At the optB88-vdW//r2SCAN+rVV10 level, the reaction AlMe3 → AlMe2* + Me* (AlMe3 = trimethylaluminium) at a full inhibitor layer of bis(dimethylamino)dimethylsilane (bound by SiMe2(NMe2)2 + H* → SiC4H12N* + C2H7N; 1.8 per nm²) on amorphous Al2O3 with 7.2 OH/nm² (1.11 nm² cell) (remark: not checked against measurements; one patch of a glass that a learned potential made; the slab has a lower form) shows a ΔE, separated reactants → adsorbed products of -0.84 eV. According to LAK on r2SCAN geometries, a Ga atom (bonded to 5 O; 4.00 Å from the defect) at interstitial H (charge +1; as a hydroxyl; nearest metals Ga at 2.3 Å, Zn at 2.4 Å, Ga at 2.5 Å, Zn at 2.7 Å and Ga at 2.9 Å) in amorphous In-Ga-Zn-O (In:Ga:Zn = 1:2:1) (remark: such values missed their lab check; a learned potential made the glass) has a ⁷¹Ga C_Q of 12.7 MHz. According to RPBE on r2SCAN geometries, Cu migration by the vacancy mechanism in V2AlC (P63/mmc) (on Al's site, paired with a vacancy of Al) (remark: not checked against measurements) has a solute–vacancy binding energy (positive = attractive) of -0.09 eV. At the r2SCAN with semicore states level, an O atom (bonded to 1 In, 1 Ga and 1 Zn at 1.82 to 2.13 Å) (the lower in coupling of 2 such) in underdense amorphous InGaZnO4 of density 4.75 g/cm³ (defect-free, quenched sample 2) (remark: such values missed their lab check; a learned potential made the glass) shows a ¹⁷O QCC (C_Q) of 5.26 MHz. According to r2SCAN ΔSCF on r2SCAN+rVV10 geometries, a surface N atom (bonded to 2 H and Si, and to Hf of the adsorbate; level with the adsorbate-free surface's top heavy atom) beside intact adsorbed HfF4 on β-Si3N4(0001) (6.0 NH2/nm², 6.0 NH/nm²) (coverage 0.67 per nm²) (remark: its lab check passed, but had no case like this) has a binding energy Eb of the nitrogen 1s level with respect to the vacuum level of the surface without adsorbates (calibrated to one measured line) of 403.23 eV, a N 1s CLS relative to the substrate component of 2.81 eV, an initial-state contribution to the N 1s core-level shift relative to the substrate peak of 2.01 eV and a relaxation contribution to the N 1s chemical shift with respect to the substrate peak of 0.80 eV. According to TASK on r2SCAN+rVV10 geometries, 2H-WSe2 (P63/mmc) substitutionally doped with niobium to 6.7×10²⁰ cm⁻³ (4.17% of the tungsten sites) (bulk layered crystal, periodic array of neutral dopants, at the undoped r2SCAN+rVV10 lattice, no spin-orbit coupling) (remark: not checked against measurements) has a Fermi velocity relative to that of the undoped band, corrected for supercell zone folding of 0.96, a spectral weight of the unfolded band at the Fermi surface of 84 %, a Nb character of the band at the Fermi surface of 7.0 % and a projected weight of the undoped band on the atom to be replaced, at the Fermi surface of 3.1 %. According to hybrid DFT (HSE06), Ni on Se's site in free-standing monolayer 1T-PtSe2 (remark: such values missed their lab check) has an E(+1/0) - E_VBM of 0.26 eV, an E_CBM - E(+1/0) of 1.71 eV, an ε(+1/0) vs. vacuum of -5.87 eV, an E(0/-1) - E_VBM of 1.62 eV, an E_CBM - E(0/-1) of 0.36 eV and an ε(0/-1) vs. vacuum of -4.51 eV. At the r2SCAN + Landauer transport level, Mg substituting for Al at the Σ5 (310)[001] symmetric tilt grain boundary in CsCl-type NiAl (1.29 solute atoms per nm²) (remark: this method missed its lab check on pure metals' clean boundaries; may not be converged) shows a solute contribution to the specific grain boundary resistance of -0.006 fΩ m², an ASR (area-specific resistance) of 0.568 fΩ m², a mean electron reflectance of 36.2 % and a Landauer–Büttiker conductance per unit area of 0.6379 ×10¹⁵ S/m².